PBEsol gives a Sb atom occupying a Si lattice site in FeHfNiSi$_{2}$ (space group I-4m2) (substituted fraction x = 1/10) an electronic density of states near the Fermi level (within about 0.4 eV) of 0.655 states/eV per atom.

HSE06 predicts that the (001) surface plane of Co$_{4}$Ni$_{5}$ (space group I4/mmm) (3.5 Å thick layer) (remark: doubtful: the run may have ended in a false, metastable or unconverged electronic or spin state) has a work function Φ of 4.2 eV.

HSEsol gives GaNi$_{2}$Ru$_{2}$Y$_{4}$ (space group Cm) a computed E$_{g}$ of 0.0 eV.

PBEsol gives the (110) surface of Fe6PtPdNi2 (space group P4mm) (3.7 Å film) an electronic density of states near the Fermi level (within about 0.2 eV) of 0.996 states/eV per atom, a spin polarisation of the electronic states near the Fermi level of -57.53 % and a maximum site-projected spin moment of 2.997 Bohr magnetons.

TASK predicts that the (100) surface plane of lead diselenide (space group I4/mcm) (12.8 Å thick layer) has an ionization potential (IP) of 4.8 eV.

HSE06+D3 gives a sheet of PoHgSe2 (space group C2/m) (1 layer) a computed smallest direct gap of 2.242 eV and a directional harmonic mean hole mass ⟨1/m$_{h}$*⟩⁻¹ of 2.517 mₑ.

PET-OMat-S (machine-learned potential) predicts that a neutral W-on-Nb antisite defect in Nb$_{2}$Se$_{8}$TaW (space group Imm2) (relative to the pure elements, supercell of 24 atoms) (remark: doubtful: it includes the strain energy of another functional's geometry) has a formation enthalpy of 0.8 eV.

r2SCAN predicts that CoHfSi$_{2}$Zr (space group C2/m) has a V/N of 16 A^3/atom.

PBEsol gives ordered FeIn$_{0.125}$Ga$_{0.125}$Al$_{0.75}$ (space group Fmmm) a ΔH$_{f}$ of -0.2 eV/atom.

r2SCAN gives the (001) surface of CrSbSe (space group P213) (9.4 Å film) an ionization potential (IP) of 5.0 eV.

HSE06 predicts that the (10-10) surface of Ba6PtNi (space group P-31c) (13.2 Å film) has an electronic density of states near the Fermi level (within about 0.2 eV) of 0.680 states/eV per atom.

r2SCAN predicts that the (010) surface of AgInSe2 (space group Pna21) (4.3 Å film) has an electron affinity χ of 3.8 eV.

r2SCAN predicts that W substituting for Sn in Cu2HgSnTe4 (space group I-42m) (1 in 4) (remark: doubtful: two programs disagree under PBEsol) has a lattice parameter c of 12.26 Å.

PBEsol predicts that the (100) surface plane of CaCoIrSi$_{2}$ (space group I-4m2) (5.9 Å thick layer) has a work function Φ of 4.3 eV.

GAM predicts that the (10-10) surface of TiMn2O6 (space group P-31m) (16.5 Å film) (remark: not the ground state) has a maximum site-projected spin moment of 2.976 Bohr magnetons.

HSE06 predicts that a Sn atom occupying a P lattice site (site 2 of 2) in Al$_{2}$NP (space group P3m1) (substituted fraction x = 1/8) (remark: doubtful) has a total magnetic moment per cell of 1 Bohr magnetons.

HSE06 gives an Au atom occupying a Mg lattice site in AlMg$_{2}$S$_{8}$Ti$_{3}$ (space group R-3m) (substituted fraction x = 1/4) (remark: doubtful: it includes the strain energy of another functional's geometry) a substitution energy E$_{sub}$ of 3.6 eV.

TASK gives the (10-10) surface plane of CaMgSc$_{2}$Zn$_{4}$ (space group R-3m) (6.8 Å thick layer) a work function Φ of 3.0 eV.

MS-PBEl predicts that the (010) surface of NbV2W3Mo6 (space group Cmmm) (14.0 Å film) (remark: doubtful: it includes the strain energy of another functional's geometry) has a surface formation energy of 3.7 J/m2.

r2SCAN predicts that a Cl atom occupying a F lattice site (2-fold site) in F$_{5}$Rb$_{2}$Ti (space group P4/mmm) (substituted fraction x = 1/20) has a substitution energy E$_{sub}$ of 2.9 eV.

PET-OMat-S (machine-learned potential) gives RhPdAs (space group P4/nmm) a c$_{11}$ of 199.1 GPa, a c$_{12}$ of 122.0 GPa, a c$_{13}$ of 116.2 GPa, a c$_{33}$ of 294.5 GPa and a c$_{44}$ of -2.62 GPa.

r²SCAN+SOC predicts that a neutral vacancy on the N sublattice in LaN$_{2}$Zr (space group R-3m) (supercell of 28 atoms) has an electronic density of states near the Fermi level (within about 0.4 eV) of 0.307 states/eV per atom.

LDA gives Pt$_{6}$Rh$_{2}$Ru (space group C2/m) (remark: doubtful: it includes the strain energy of another functional's geometry) a ΔH$_{f}$ of 0.0 eV/atom.

r2SCAN gives the (010) surface plane of Ge$_{4}$ScZr (space group Amm2) (5.7 Å thick layer) a surface formation energy of 1.7 J/m2.

r2SCAN gives C substituting for N (site 1 of 3) in VW5N6 (space group P-6m2) (1 in 24) an electronic density of states near the Fermi level (within about 0.4 eV) of 0.469 states/eV per atom.

HISS predicts that the (010) surface plane of ordered Ga$_{0.25}$Al$_{0.75}$P$_{0.5}$Sb$_{0.5}$ (space group Cm) (6.2 Å thick layer) has an electron affinity χ of 4.8 eV.

PBEsol predicts that a neutral vacancy on the Mn sublattice in MnO$_{4}$U (space group Imma) (supercell of 24 atoms) has a total magnetic moment per cell of 13 Bohr magnetons and a maximum site-projected spin moment of 3.801 Bohr magnetons.

r2SCAN predicts that BaO$_{3}$PtSr (space group C2/m) has a ΔH$_{f}$ of -2.2 eV/atom.

rVV10 gives In6ReSe7 (space group P1) (dopant pair: middle) a computed E$_{LUMO}$ − E$_{HOMO}$ of 0.000 eV.

PBEsol gives the (10-11) surface of HfAuN (space group R-3m) (12.1 Å film) (remark: doubtful: the cells may differ in a second way, such as a distortion that only some of them made, so their differences needn't come from the stated change) a surface formation energy of 1.4 J/m2.

r2SCAN gives BrCuGa$_{2}$S$_{3}$ (space group P1) (remark: doubtful) a directional harmonic mean hole mass ⟨1/m$_{h}$*⟩⁻¹ of 1.101 mₑ.

r2SCAN predicts that ordered MnAl$_{0.5}$Ga$_{0.5}$Ge (space group Imma) has a ρ$_{calc}$ of 6.503 g/cc, a mean nearest-neighbor separation of 2.513 Å, a unit cell dimension a of 5.499 Å, a lattice constant b of 5.504 Å, a lattice parameter c of 11.88 Å and a mean separation ⟨d⟩ between gallium and its 9 closest neighbors of 2.670 Å.